Calculated properties

At the GW (G0W0 from PBEsol) level, AsLiSr in P-6m2 (on the lattice of LiBaAs) shows a calculated electronic band gap of 0.98 eV.